First-principles data

HSEsol predicts that La2ZnO4 in Cmce has a theoretical band gap of 3.16 eV.

r²SCAN predicts that La2O2(SO4) in C2/c (remark: with a line 98% as strong at 1097 cm⁻¹) has a strongest infrared line between 770 and 1250 cm⁻¹ of 1156 cm⁻¹.

r2SCAN+rVV10 gives the (10-11) surface of Rb2Te2 in P-62m a surface energy of 0.26 J/m².

an optimally tuned hybrid (PBE-based, with a spin-orbit correction) gives Al2Ge2O7 in C2/c a theoretical excess of the least direct gap over the band gap, by the optimally tuned hybrid of 0.00 eV.

r²SCAN predicts that TeO3 in R-3c has a lattice thermal conductivity in its best direction at 300 K by the Boltzmann equation in r2SCAN of 78.66 W/(m K).

r²SCAN gives La2Co2Cl in P-6m2 a density of 6.02 g/cm³, an energy above competing phases of -18 meV/atom, a cohesive energy of 4.56 eV/atom and a states at Fermi level of 0.60 per eV per atom.

r²SCAN predicts that a KSrNb2O6(101) slab in P4/mmm has a surface energy of 1.32 J/m².

r²SCAN predicts that AsPO5 in P41212 has a shear modulus of 66 GPa and a Young's modulus of 169 GPa.

GW (G0W0@r2SCAN) predicts that cubic BaSnO3 in Pm-3m (start: r²SCAN) has a theoretical band gap of 2.97 eV. Experiment gives BaSnO3 (Pm-3m) a band gap of 3.1 eV (perovskite).

r²SCAN gives rocksalt TaC in Fm-3m a density of 14.43 g/cm³, an energy above competing phases of -30 meV/atom, a cohesive energy of 8.47 eV/atom and a states at Fermi level of 0.30 per eV per atom. In the lab, it shows a density of 14.5 g/cm³ (NaCl type, X-ray density) and a cohesive energy of 8.46 eV per atom (NaCl type).

r²SCAN predicts that ordered Mg0.5Hg0.5Te in I-42d has a net magnetic moment of 0.00 μB per atom.

r²SCAN predicts that B2 RhAl in Pm-3m has a spin polarisation of the current, negative for the minority spin of 0.00 %, a lowest plasma frequency of any direction of 5.06 eV, a highest plasma frequency of any direction of 5.06 eV, a resistivity times mean free path of 17.3 10⁻¹⁶ Ω m², a resistivity times mean free path, along the best axis of 17.3 10⁻¹⁶ Ω m² and a resistivity times mean free path, along the worst axis of 17.3 10⁻¹⁶ Ω m².

r2SCAN+rVV10 predicts that a Sr2GaSbO6(211) slab in I4/m (remark: may be polar) has a surface energy of 1.67 J/m².

Monte Carlo on r2SCAN's valleys gives GaN (bands: r2scan, direction: fastest, kelvin: 300, field: 300, length: 50) a mean velocity of electrons over their first 50 nm at 300 kV/cm of 4.07 10⁷ cm/s and an electron mobility along the field by Monte Carlo of 2400 cm²/(V s).

r2SCAN+rVV10 gives Ca3In4Sn in Cmcm a density of 5.22 g/cm³, an energy above competing phases of 49 meV/atom, a cohesive energy of 3.18 eV/atom and a states at Fermi level of 0.37 per eV per atom.

r2SCAN+U+rVV10 predicts that SrCu3Mn4O12 in Im-3 has a theoretical least direct gap of 0.91 eV and a theoretical band gap with spin-orbit coupling of 0.47 eV.

HSE predicts that Bi2Si3O9 in P63/m has a theoretical band gap of 5.27 eV.

HSE predicts that ullmannite-type IrSbSe has a theoretical band gap of 1.92 eV.

r2SCAN+rVV10 gives a CdSb2O6(0001) slab in P-31m a surface energy of 0.92 J/m².

HSE predicts that ordered Ga0.5Al0.5As0.5P0.5 in R3m (temperature: 300) has a lattice thermal conductivity in its best direction at 300 K by the Boltzmann equation in HSE06 of 52.16 W/(m K), a mean lattice thermal conductivity with one isotope of each element at 300 K by the Boltzmann equation in HSE06 of 48.87 W/(m K), a share of the heat-carrying phonons' scattering that is by four-phonon collisions at 300 K by the Boltzmann equation in HSE06 of 8.3 %, a free path beyond which half of the heat is carried at 300 K by the Boltzmann equation in HSE06 of 195.8 nm, a lattice thermal conductivity along a at 300 K by the Boltzmann equation in HSE06 of 52.16 W/(m K) and a lattice thermal conductivity along b at 300 K by the Boltzmann equation in HSE06 of 52.16 W/(m K).

r2SCAN+rVV10 gives Ag2CdSiSe3S in Cm a shear modulus of 14 GPa and a Young's modulus of 38 GPa.

r2SCAN+rVV10 predicts that a KYTe2(10-14) slab in R-3m has an ionization potential of 4.80 eV.

r²SCAN predicts that Er2NiSn6 in Cmmm (remark: 4f moments left out) has a net magnetic moment of 0.00 μB per atom.

r²SCAN gives Y3Mg2Pd3 in P63/mcm a volume of 21.7 Å³ per atom.